Calculations on Al$_5$La [No. 191] with r²SCAN yield a ρ of 3.79 g/cm^3, a decomposition energy ΔE$_d$ (compound minus competing phases) of 36 meV/atom, an atomisation energy per atom of 3.93 eV/atom and a total density of states (TDOS) at E$_F$ of 0.49 per eV per atom.